Q: What does r2SCAN on r2SCAN+rVV10 geometries give for a C atom (in C8H10O2Ru; bonded to O and Ru; one of 2 alike) of the adsorbed product of the step Ru(dmbd)(CO)3 → Ru(dmbd)(CO)2* + CO (dmbd = 2,3-dimethylbutadiene) on NH$_2$/NH-terminated β-Si$_3$N$_4$(0001) with 6.0 NH$_2$ nm⁻² and 6.0 NH nm⁻² (adsorbate coverage of 0.67 per nm²) (remark: the product may have lower forms)?
A: The ground-state Bader charge of C is 0.91 e, the Bader charge of C with the core hole (hole charge included) is 0.34 e, the Bader electrons gained by the adsorbate upon core-hole creation (overestimates the charge transfer) is 0.14 and the range of initial-state C 1s core-level shifts among like atoms (max − min) is 0.14 eV.

Q: What does r2SCAN on r2SCAN+rVV10 geometries give for a C atom (bonded to H, 2 C and Co; one of 5 alike) of intact adsorbed CoCp(CO)2 on hydroxylated monoclinic HfO2(-111), with 2.3 terminal OH and 2.3 bridging OH per nm² (coverage 0.76 per nm²) (remark: a bond of the surface opens)?
A: The ground-state Bader charge of C is -0.17 e and the range of initial-state C 1s core-level shifts among like atoms (max − min) is 0.17 eV.

Q: What does r2SCAN on r2SCAN+rVV10 geometries give for a C atom (bonded to 3 H and C) of intact adsorbed EtCOOH on bare Cu(111) surface (adsorbate coverage of 1.14 per nm²) (remark: the hole is probably overscreened in this small cell; a charge-transfer final state, so the main line may lie higher)?
A: The Bader charge of C with the core hole (hole charge included) is -1.15 e and the Bader electrons gained by the adsorbate upon core-hole creation (overestimates the charge transfer) is 0.49.

Task: estimate the r2SCAN on r2SCAN+rVV10 geometries result for a C atom (bonded to O and 2 C; one of 2 alike) of intact adsorbed acetylacetone (enol) on clean InP(110) surface (adsorbate coverage of 0.68 per nm²).
Answer: ground-state Bader charge of C 0.77 e